First-principles data

- MgHgZn2Te2Se2 (P1): HSE06 hybrid DFT average distance from Se to its 4 nearest neighbors 2.565 Å
- Sc6Te2Se (C2/m), neutral Sc vacancy (next to 2 Se), 27-atom cell: r²SCAN+SOC DOS near EF (about ±0.4 eV) 0.789 states/eV per atom